Simulation summary

GaBAs2 (space group P-6m2)
functional: rev-vdW-DF2
enthalpy of formation: 0.67 eV per atom

FeMnGe (iron manganese germanide) (space group P6_3/mmc, hexagonal)
functional: PBE
remark: doubtful: it includes the strain energy of another functional's geometry
enthalpy of formation: -0.02 eV per atom

ordered W0.5Mo0.5O3 (space group Imma, orthorhombic)
functional: PBEsol
enthalpy of formation: -2.10 eV per atom

YInN2 (space group R-3m)
functional: PBE
enthalpy of formation: -0.72 eV per atom

Pb2SnS4 (lead tin sulfide) (space group Ama2, orthorhombic)
functional: PBE
enthalpy of formation: -0.45 eV per atom

ordered NiSe0.25Te0.75 (space group P-6m2, hexagonal)
functional: PBE
enthalpy of formation: -0.19 eV per atom

PtVGeSi (space group Pm)
functional: PBE
enthalpy of formation: -0.39 eV per atom

Mn-Pt-Pd-Ni compound MnPtPdNi (space group Pmmm, orthorhombic)
functional: PBEsol
enthalpy of formation: -0.18 eV per atom

CaPbTi2O6 (space group Pmm2)
functional: revTPSS
remark: doubtful: it includes the strain energy of another functional's geometry
enthalpy of formation: -2.73 eV per atom

Ti-Ta compound TiTa (space group Cmmm, orthorhombic)
functional: PBEsol
enthalpy of formation: 0.06 eV per atom

ZnGeSi2P4 (space group I-4, tetragonal)
functional: PBEsol
enthalpy of formation: -0.08 eV per atom

Ta3Si3C5 (space group Cm, monoclinic)
functional: PET-OMat-S (machine-learned potential)
enthalpy of formation: 0.15 eV per atom

Co-Rh compound CoRh (space group Cmcm, orthorhombic)
functional: PBE
remark: not the ground state; doubtful: it includes the strain energy of another functional's geometry
enthalpy of formation: 0.09 eV per atom

Na2Si2O5 (space group P4/mmm)
functional: r2SCAN
remark: doubtful: it includes the strain energy of another functional's geometry
enthalpy of formation: -2.45 eV per atom
measured: Na2Si2O5 (phase not stated): formation enthalpy = -587.28 kcal/mol (298 K, unstable crystalline form)

Al3AsSb2 (space group P3m1, trigonal)
functional: PBEsol
enthalpy of formation: -0.18 eV per atom

Hf3Au4 (space group R-3)
functional: SevenNet-0 (machine-learned potential)
enthalpy of formation: -0.53 eV per atom